{"compound": "AlMo2Mn", "space_group": "No. 216", "method": "PBEsol+SOC", "remark": "not the ground state", "net magnetic moment [μB per atom]": 0.47}